formula & system & theory & result \\
\hline
zircon-type hafnium(IV) silicate & Co_{Hf} defect, N↑ − N↓ equivalent to 5 μB at q = 0 and 4 μB at q = -1 & DFT-HSE06 & offset ΔQ of the potential energy curve minima for charge states 0 and -1 2.73 amu^½ Å; peak atomic displacement for the 0/-1 charge-state pair 0.18 angstrom \\
magnesium monoxide (MgO) & vanadium-for-Mg substitution, N↑ − N↓ equivalent to 0 μB at q = +3 and 1 μB at q = +2 & DFT-HSE06 & offset ΔQ of the potential energy curve minima for charge states +3 and +2 1.10 amu^½ Å; peak atomic displacement for the +3/+2 charge-state pair 0.10 angstrom \\